First-principles data

| Crystal | Functional | Remark | Result |
|---|---|---|---|
| a single Cu adatom on two layers of pseudomorphic Pd on Ru(0001) | transition-state theory on r²SCAN+rVV10 | not checked against measurements; the added element's arrangement is assumed; only a scale, as the barrier is under 3 kT | rate per path of hopping in the easiest direction (250 °C) 1.9e+11 s⁻¹; rate per path of hopping in the easiest direction (400 °C) 3.3e+11 s⁻¹ |
| a single W adatom on Cu(100) | transition-state theory on r²SCAN+rVV10 | this method missed its lab check on barriers; functionals disagree on its spin | rate per path of hopping in the easiest direction (25 °C) 14 s⁻¹; rate per path of hopping in the easiest direction (100 °C) 2600 s⁻¹; rate per path of hopping in the easiest direction (250 °C) 960000 s⁻¹; rate per path of hopping in the easiest direction (400 °C) 2.6e+07 s⁻¹ |